Computed values

## methylated amorphous SiO2 (a model of SiOCH), with 2.8 Si-CH3 and 1.4 OH per nm², carrying the product of O-H* + Ru(EtCp)2 → O-Ru(EtCp)* + EtCpH, H2 adsorbed, at a gas pressure of 10 Pa, in a 1.45 nm² simulation cell
transition-state theory on r2SCAN+rVV10 results
remark: not checked against measurements; one patch of a glass that a learned potential made; the precursor's own reaction is doubtful; the slab may have a lower form
log10 of the equilibrium fractional coverage by the intact molecule, ignoring reactions (250 °C): -5.9

## amorphous Si3N4 with 4.3 NH2 and 4.3 NH per nm², AsH3 adsorbed, 1.16 nm² cell, gas at 10 Pa
transition-state theory on optB88-vdW//r2SCAN+rVV10 results
remark: not checked against measurements; one patch of a glass that a learned potential made; the slab has a lower form
log10 of the equilibrium fractional coverage by the intact molecule, ignoring reactions (250 °C): -7.7

## amorphous Al2O3 with 7.2 OH per nm², MoO2Cl2 adsorbed on a full inhibitor layer of phenol (bound by phenol + OH* → C6H5O* + H2O; 3.6 per nm²), less one molecule per cell,, 1.11 nm² cell, gas at 10 Pa
transition-state theory on r2SCAN+rVV10 results
remark: not checked against measurements; one patch of a glass that a learned potential made; the slab has a lower form; with estimated vibrations
log10 of the equilibrium fractional coverage by the intact molecule, ignoring reactions (400 °C): -5.9

## bare TiN(100), Mo(C6H6)2 adsorbed on a full inhibitor layer of butanethiol (bound by BuSH → C4H9S* + ½ H2; 5.6 per nm²), less one molecule per cell,, 1.78 nm² cell, gas at 10 Pa
transition-state theory on rev-vdW-DF2//r2SCAN+rVV10 results
remark: not checked against measurements; a structure isn't fully relaxed; the reference layer relaxed to a lower form; with estimated vibrations
log10 of the equilibrium fractional coverage by the intact molecule, ignoring reactions (250 °C): -8.3

## a-HfO2 with an OH site density of 6.7 sites/nm², bis(ethylcyclopentadienyl)ruthenium adsorbed on a full inhibitor layer of (dimethylamino)trimethylsilane (bound by SiMe3(NMe2) + H* → SiC3H9* + C2H7N; 2.5 per nm²), at a gas pressure of 10 Pa, in a 1.19 nm² simulation cell
transition-state theory on optB88-vdW//r2SCAN+rVV10 results
remark: not checked against measurements; one patch of a glass that a learned potential made; with estimated vibrations
log10 of the equilibrium fractional coverage by the intact molecule, ignoring reactions (250 °C): -4.0

## clean Ru(0001) surface, tetrakis(dimethylamido)hafnium adsorbed on a full inhibitor layer of butylphosphonic acid (bound by BuPO3H2 → PC4H10O3* + ½ H2; 5.7 per nm²), at a gas pressure of 10 Pa, in a 1.57 nm² simulation cell
transition-state theory on r2SCAN+rVV10 results
remark: not checked against measurements; the reference layer relaxed to a lower form; with estimated vibrations
log10 of the equilibrium fractional coverage by the intact molecule, ignoring reactions (250 °C): -8.6

## clean Mo(110) surface, bis(ethylbenzene)molybdenum adsorbed on a full inhibitor layer of acetylacetone (enol) (bound by Hacac → C5H7O2* + ½ H2; 3.3 per nm²), at a gas pressure of 10 Pa, in a 1.54 nm² simulation cell
transition-state theory on r2SCAN+rVV10 results
remark: not checked against measurements; with estimated vibrations
log10 of the equilibrium fractional coverage by the intact molecule, ignoring reactions (250 °C): -8.2

## bare Cu(111), ethanol adsorbed, 0.88 nm² cell, gas at 10 Pa
transition-state theory on rev-vdW-DF2//r2SCAN+rVV10 results
remark: this method missed its lab check on desorption
log10 of the equilibrium fractional coverage by the intact molecule, ignoring reactions (250 °C): -7.8

## clean W(110) surface, trichloro(cyclopentadienyl)hafnium adsorbed on a full inhibitor layer of butanethiol (bound by BuSH → C4H9* + S* + ½ H2; 2.7 per nm²), less one molecule per cell,, at a gas pressure of 10 Pa, in a 1.48 nm² simulation cell
transition-state theory on optB88-vdW//r2SCAN+rVV10 results
remark: not checked against measurements; with estimated vibrations
log10 of the equilibrium fractional coverage by the intact molecule, ignoring reactions (250 °C): -0.1

## clean Co(0001) surface, MoCl5 adsorbed, at a gas pressure of 10 Pa, in a 0.84 nm² simulation cell
transition-state theory on rev-vdW-DF2//r2SCAN+rVV10 results
remark: this method missed its lab check on desorption; the adsorbed molecule has a nearly broken bond
log10 of the equilibrium fractional coverage by the intact molecule, ignoring reactions (250 °C): 0.0

## hydroxylated m-ZrO2(-111) with 4.5 × 10¹⁴ bridging OH/cm², MoCl5 adsorbed, at a gas pressure of 10 Pa, in a 1.33 nm² simulation cell
transition-state theory on r2SCAN+rVV10 results
remark: not checked against measurements; includes a rearrangement of the surface
log10 of the equilibrium fractional coverage by the intact molecule, ignoring reactions (250 °C): 0.0